Calculated properties

[VO2(C2O4)(H2O)]− in water, trigonal bipyramidal, singlet, ligand bound by 2 carboxyl O; ligand, in any protonation state: oxalate / B3LYP-D4/C-PCM with 12 explicit outer waters / average V–O bond distance for coordinated carboxy groups 2.003 Å / average V–O(oxo) bond length 1.620 Å / d_avg(V–OH₂) 1.989 Å / number of hydrogen bonds accepted from the solute by outer-shell water molecules 2 / number of HOH···solute hydrogen bonds from the outer waters 8
In-doped wurtzite GaN with In on 8.33% of cation sites, unstressed, disorder represented by a single Ga44In4N48 quasirandom cell / HSE06 (remark: not checked against measurements) / kt² 1.8 %
(2×2)-O_hcp/Ru(0001) at θ_O = 0.25, O atom (bonded to H and C; donating an H bond to O) of intact adsorbed HCOOH, at a coverage of 0.99/nm² / r²SCAN ΔSCF on r²SCAN+rVV10 geometries (remark: not checked against measurements) / XPS chemical shift of O 1s vs. O bonded to H and C in the free HCOOH molecule, corrected by adding the adsorbate-free surface's work function -2.26 eV / initial-state part of the O 1s shift (relative to O bonded to H and C in gaseous HCOOH, after adding the adsorbate-free surface's work function) 0.71 eV / final-state (screening) part of the O 1s shift (relative to O bonded to H and C in gaseous HCOOH, after adding the adsorbate-free surface's work function) -2.97 eV
aqueous-phase silicon–nitrogen bond scission by H3PO4 in silicon oxynitride modeled as the Si(NHSiH3)(OSiH3)(OH)-NHSiH3 cluster, plus 3 explicit H2O, etchant conc. 1 M, proceeding associatively on a path other than the lowest found / ωB97M-V/SMD//B3LYP-D4 (remark: this method missed its lab check; ωB97M-V's Si-N barriers are far below those from measured etch rates) / Gibbs free energy of activation ΔG‡ at 25 °C for the greatest climb from the reactants or any previously reached minimum 49.0 kJ/mol
the aqueous cleavage of the Ti-O bond of Ti(OH)2F-OTi(OH)3 (a cluster model of TiO2) by HF2⁻, 3 further explicit waters, etchant at 1 mol/L, a path on which the metal first binds the new group / ωB97M-V/SMD//B3LYP-D4 (remark: this method missed its lab check; includes the metal's uptake of water; the metal may hold too few waters; forms with a further bridge, which can be much lower, were left out) / E_elec(PC) rel. to isolated reactants -132.7 kJ/mol
an adlayer of atomic C on N-terminated ε-TaN(10-11), 1.12 nm² cell / optB88-vdW//rev-vdW-DF2 (remark: not checked against measurements; the surface itself rearranges; lies above a mixture of thinner and denser layers in rev-vdW-DF2) / mean energy of formation per adsorbate from CH4(g) and H2(g) at 7.1 per nm² 2.77 eV
In2O3 (Ia-3) doped with niobium to 9.5×10²⁰ cm⁻³ (3.12% of the indium sites), periodically repeated neutral dopants, site with 6 O neighbors and point symmetry 2, r2SCAN lattice constants of the pristine host, no SOC / LAK on r²SCAN geometries (remark: the same calculation in HSE06 missed its lab check; another form is close in energy, and other methods may prefer it) / Moss–Burstein shift from rigid-band filling of the pure host to the same electron concentration 1.680 eV / optical effective mass for the same electron doping modeled by a rigid Fermi-level shift in the undoped host 0.463 m₀ / rigid-band unscreened plasma energy of the pristine host at equal electron density 2.39 eV
RuAl (Pm-3m), Mg on Ru's site, rich limits set by the pure elements or spontaneous vacancies, ignoring other compounds / PBEsol on r²SCAN geometries (remark: not checked against measurements) / solution energy of Mg under Ru-rich conditions, relative to bulk Mg 0.86 eV / solution energy of Mg under Al-rich conditions, relative to bulk Mg -0.40 eV
Ti_Al at the Σ5 (210)[001] STGB in L1₂ Al3Sc, replacing Al at the most open boundary site, coverage of one solute atom per 1.12 nm² / r2SCAN (remark: not checked against measurements) / impurity segregation energy with respect to a substitutional lattice site in bulk Al3Sc (negative if bound) -0.29 eV
gas-phase reaction PCl3 + H2O → PCl2(OH) + HCl / PBE0-D3(BJ) (remark: not checked against measurements; the barrier from the reactants' complex may be much higher) / one-step activation enthalpy at 298 K relative to the separated reactants 170.0 kJ/mol / entropic term ΔS‡ of the one-step barrier at 298 K and 1 bar, measured from separated reactants -139 J/(mol K)
a-InGaZnO4 (cooling rate 3 K/ps), O atom (bonded to 3 In at 2.12 to 2.23 Å), defect-free quenched configuration #2 / LAK on r²SCAN geometries (remark: such values missed their lab check; a learned potential made the glass) / ¹⁷O quadrupole coupling constant (C_Q) 4.20 MHz
ZrN (Fm-3m), interstitial Ti / r2SCAN (remark: not checked against measurements) / dissolution energy of Ti, referenced to bulk Ti 8.25 eV
CdI2-type VI2 (P-3m1) / rev-vdW-DF2 (remark: not checked against measurements; open d shells are described poorly without a U) / ΔfH at T = 298 K, harmonic, referenced to V(s) + I2(g) at p(I2) = 1 bar -0.714 eV atom⁻¹
β-Si3N4, P-on-N substitution, 3-fold Si-coordinated N site, mean distance 1.74 Å, total magnetic moment 0 μB for q = 0 and 1 μB for q = -1 / HSE06 (remark: one charge is never the lowest (negative U)) / (0/-) defect level above the top of the valence band 5.30 eV / (0/-) defect level below the bottom of the conduction band 0.46 eV
clean Si(001)-(2×1) with one Sn substituted at the closest like top-layer site that is not bonded to the reaction site, reaction Si2H6(g) → Si2H5* + H* (dissociative adsorption) at the two atoms of one dimer (bare Si and bare Si), 2.36 nm² surface cell / r²SCAN+rVV10 (remark: this method missed its lab check on barriers) / barrier height referenced to the adsorbed state 0.22 eV / transition-state energy relative to the separated reactants -0.41 eV / Ea,rev 2.07 eV / Ea,overall (largest energy increase from any state to a later one) 0.22 eV
wurtzite CdS (P63mc), C on Cd's site / HSE06 / ZPL (e⁻ capture at q = +2) 1.16 eV / dFC (electron capture, initial charge state +2) 0.46 eV / ⟨ħω⟩ (e⁻ capture, initial q = +2) 30 meV / lower bound to the Huang-Rhys S factor for electron capture at a centre in charge state +2 15.5 / classical electron capture barrier ΔEb (initial charge +2) 0.27 eV / PL peak position for radiative electron capture by the +2 charge state 0.70 eV
bare Si(100), with buckled dimers (p(2×2)), C atom (in C2H5S; bonded to 3 H and C) of reacted EtSH (split into C2H5S (on Si) and H (on Si)), coverage 0.85 per nm² / r²SCAN ΔSCF on r²SCAN+rVV10 geometries (remark: its lab check passed, but had no case like this; other products may be lower) / C 1s binding energy (referenced to the vacuum level of the adsorbate-free surface, calibrated to one measured line) 290.07 eV
amorphous Ga-Zn-O with Ga:Zn = 2:1, Zn atom (bonded to 4 O; 3.22 Å from the defect) at interstitial H (charge -1; as H on metal; nearest metals Ga at 1.6 Å, Zn at 1.8 Å, Ga at 2.9 Å, Ga at 3.2 Å and Zn at 3.2 Å) / HSE06 on r²SCAN geometries (remark: such values missed their lab check; a learned potential made the glass; usually not the lowest form at this charge; includes a lasting rearrangement of the glass) / C_Q(⁶⁷Zn) 18.1 MHz
amorphous HfO2 with 6.7 OH/nm², reaction O-H* + Hf(NMe2)4 → O-Hf(NMe2)3* + HNMe2 (Hf(NMe2)4 = tetrakis(dimethylamido)hafnium) at a full inhibitor layer of ethanethiol (bound by EtSH + OH* → C2H5S* + H2O; 3.3 per nm²), less one molecule per cell,, 1.19 nm² supercell / rev-vdW-DF2//r²SCAN+rVV10 (remark: not checked against measurements; one patch of a glass that a learned potential made; the separated products may be too high) / reaction energy to the fully separated products, referenced to the separated reactants -1.23 eV
amorphous SiO2 with 4.1 OH per nm², reaction O-[C4H12NSi]* + HfI4 → O-HfI3* + [C4H12NSi]I at a full inhibitor layer of bis(dimethylamino)dimethylsilane (bound by SiMe2(NMe2)2 + H* → SiC4H12N* + C2H7N; 2.1 per nm²), 1.45 nm² cell / HSE06-D3(BJ)//r²SCAN+rVV10 (remark: not checked against measurements; one patch of a glass that a learned potential made; the slab has a lower form) / transition-state energy relative to the separated reactants 0.73 eV / surface reaction barrier starting from the adsorbed state 1.67 eV / adsorbed-product state energy with respect to the isolated reactants 0.28 eV / reaction energy to the fully separated products, referenced to the separated reactants -0.05 eV
transition state in the aqueous cleavage of the Ge-Si bond of Ge(OSiH3)3-SiH3 (a cluster model of SiGe under its native oxide) by water, 3 further explicit waters, in pure water, direct path with no adduct; at this point: Ge-O forms, Ge-Si breaks and H transfer / ωB97M-V/SMD//B3LYP-D4 / Ge-Si Wiberg bond order (bond to the leaving group) 0.12 / IAO partial charge of the central Ge 1.74 e / q_IAO(leaving Si) -0.26 e / Wiberg bond index (WBI) for the incipient Ge–O bond 0.73
O vacancy near the interface of m-HfO2(001) on a-SiO2, 0.7 Å into the monoclinic HfO2 from interface 1, total charge +1, reaction: H in the O vacancy → the vacancy + H on a nearby anion / r2SCAN (remark: one path at one site in one model; not checked against measurements) / forward reaction barrier 3.57 eV
In-Ga-Zn oxide (amorphous, 4:2:3 metal atomic ratio), O atom (bonded to 1 Ga and 3 Zn; 3.40 Å from the defect) at an O vacancy holding one H (charge -1; as H on metal; the missing O was bonded to 3 In; nearest metals In at 1.4 Å, In at 2.1 Å, In at 2.3 Å, Zn at 2.9 Å and Zn at 3.3 Å) / r2SCAN (remark: not checked against measurements; a learned potential made the glass; it may ionize in a larger cell; metals trap two of the electrons, and in HSE06 such forms are almost never as stable as charge +1; without the cell's charged background, about 0.2 eV higher per unit of positive charge; with the core hole its sign may differ) / initial-state O 1s core-level binding energy shift relative to the O average in the defect-free film -0.02 eV / initial-state O 1s core-level binding energy shift relative to the same atom in the defect-free structure -0.02 eV
the gas-phase dissociative ionization e⁻ + SiMe3(OMe) → SiMe2(OMe) + CH3⁺ + 2 e⁻ / PBE0-D3(BJ)//ωB97X-D3(BJ) (remark: not checked against measurements) / 0 K thermochemical limit for the reaction 13.82 eV
initially bare TiN(100) after substitution of 8.4 N per nm², each by 3 F, removal of one surface atom as NF3(g), 0.71 nm² surface cell / r²SCAN+rVV10 (remark: not checked against measurements; a rebuilt layer, which a real surface needn't reach; an upper bound) / lowest removal energy found among the sites, with any ligands supplied by the surface 17.34 eV
clean Si0.5Ge0.5(001)-(2×1) at the in-plane lattice constant of Si (−2.0% strain), reaction PH3(g) → PH2* + H* (dissociative adsorption) at the two atoms of one dimer (bare Ge and bare Ge), 2.36 nm² surface cell / r²SCAN+rVV10 (remark: not checked against measurements; one random arrangement of the alloy; the adsorbed state is at another site) / adsorption energy before reaction (negative if bound) -1.34 eV
O vacancy with added 2 F near the interface of orthorhombic Hf0.5Zr0.5O2(100) on amorphous SiO2, at a depth of 0.3 Å in orthorhombic Hf0.5Zr0.5O2, measured from interface 1 / r2SCAN (remark: one site in one model; shallow levels aren't counted; the defect moves or rebonds away from this site) / most stable charge state for EF at the valence band maximum of orthorhombic Hf0.5Zr0.5O2 2 e / stable charge state (EF at CBM of orthorhombic Hf0.5Zr0.5O2) 0.00 e
bare W(110) surface, reaction Hf(OiPr)4 → Hf(OiPr)3* + OiPr* (Hf(OiPr)4 = tetraisopropoxohafnium), 1.48 nm² surface unit cell, gas-phase pressure of 10 Pa / transition-state theory on r²SCAN+rVV10 (remark: this method missed its lab check on sticking probabilities; a lower path may exist) / log10 of the prefactor of the reaction from the adsorbed state in s⁻¹ at 250 °C 13.4 / log10(k/s⁻¹) from the adsorbed state at 250 °C 8.4
free-standing α-Al2O3 in the corundum structure (R-3c, (0001) slab, thickness = 8 cation layers), 1 oxygen per 20 Å² of each face exchanged for 2 chlorine apiece, indices for lattice parameters 4.8, 4.8 and 13.0 Å / r²SCAN+rVV10 (remark: not checked against measurements; the k-mesh can miss a band edge) / electron affinity from the bulk CBM, averaged over both surfaces 2.86 eV
the third transition state in the aqueous cleavage of the Si-O bond of SiF3-OSi(OH)3 (a cluster model of SiO2) by HCl, 3 further explicit waters, etchant at 1 mol/L, its parts already together, associative path; at this point: Si-O breaks / B3LYP-D4/C-PCM / Si–O_LG distance (LG: leaving group) 3.193 Å / imaginary frequency (absolute value) 47 cm⁻¹
amorphous Ga-Zn-O with Ga:Zn = 1:1, O atom (bonded to 1 Ga and 3 Zn; 2.56 Å from the defect) at interstitial H (charge -1; as H on metal; nearest metals Zn at 1.7 Å, Zn at 1.9 Å, Zn at 2.3 Å, Zn at 2.8 Å and Zn at 3.0 Å) / LAK on r²SCAN geometries (remark: such values missed their lab check; a learned potential made the glass; usually not the lowest form at this charge; includes a lasting rearrangement of the glass) / ¹⁷O quadrupole coupling constant (C_Q) 2.15 MHz
NbC (#225), one H atom captured by the Nb monovacancy, H coordination: 1 C, incl. E_f(V_Nb) vs. elemental Nb, H source: H2 gas / PBEsol on rescaled r²SCAN geometries (remark: not checked against measurements; the defect's cell may have distorted, which slightly raises its energy) / energy of solution ΔE_sol (ZPE not included) 5.01 eV / ZPE-corrected solution energy (ZPE from r2SCAN) 5.13 eV